Calculated properties

gaseous CH3N(CH3)CHCH2 (10 Pa in N2 diluent (100 Pa)) was studied in unimolecular rate theory on ωB97M-V//PBE0-D3(BJ) (remark: this method missed its lab check on main-group rates; faster routes may be missing), where its log10 of an upper bound on the total one-step unimolecular decomposition rate in s⁻¹ at 100 °C equals -21.9, its log10 of an upper bound on the total one-step unimolecular decomposition rate in s⁻¹ at 200 °C equals -13.4, its log10 of an upper bound on the total one-step unimolecular decomposition rate in s⁻¹ at 300 °C equals -7.8, its log10 of an upper bound on the total one-step unimolecular decomposition rate in s⁻¹ at 400 °C equals -3.8 and its minimum possible temperature for the overall single-step unimolecular decomposition rate to reach 0.01 s⁻¹ equals 460 °C.

Within unimolecular rate theory on ωB97M(2)//PBE0-D3(BJ), gaseous MoO2Br2 (10 Pa in N2 diluent (100 Pa)) (remark: the same calculation in ωB97M-V missed its lab check on main-group rates) is found to have a log10 of an upper bound on the total one-step unimolecular decomposition rate in s⁻¹ at 100 °C of -32.9, a log10 of an upper bound on the total one-step unimolecular decomposition rate in s⁻¹ at 200 °C of -22.9, a log10 of an upper bound on the total one-step unimolecular decomposition rate in s⁻¹ at 300 °C of -16.5 and a log10 of an upper bound on the total one-step unimolecular decomposition rate in s⁻¹ at 400 °C of -12.0.

Within unimolecular rate theory on ωB97M-V//PBE0-D3(BJ), gaseous cyclo[C(CH2CH3)(SiI3)CHCHCHCH] (10 Pa in N2 diluent (100 Pa)) (remark: this method missed its lab check on main-group rates; faster routes may be missing) is found to have a log10 of an upper bound on the total one-step unimolecular decomposition rate in s⁻¹ at 100 °C of -17.3, a log10 of an upper bound on the total one-step unimolecular decomposition rate in s⁻¹ at 200 °C of -9.2, a log10 of an upper bound on the total one-step unimolecular decomposition rate in s⁻¹ at 300 °C of -4.0, a log10 of an upper bound on the total one-step unimolecular decomposition rate in s⁻¹ at 400 °C of -0.3 and a minimum possible temperature for the overall single-step unimolecular decomposition rate to reach 0.01 s⁻¹ of 350 °C.

gaseous Zr(N(CH3)2)4 (10 Pa in N2 diluent (100 Pa)) was studied in unimolecular rate theory on r2SCAN-D4//PBE0-D3(BJ) (remark: the same calculation in ωB97M-V missed its lab check on main-group rates), where its log10 of an upper bound on the total one-step unimolecular decomposition rate in s⁻¹ at 100 °C equals -12.1, its log10 of an upper bound on the total one-step unimolecular decomposition rate in s⁻¹ at 200 °C equals -6.7, its log10 of an upper bound on the total one-step unimolecular decomposition rate in s⁻¹ at 300 °C equals -2.6, its log10 of an upper bound on the total one-step unimolecular decomposition rate in s⁻¹ at 400 °C equals 0.5 and its minimum possible temperature for the overall single-step unimolecular decomposition rate to reach 0.01 s⁻¹ equals 315 °C.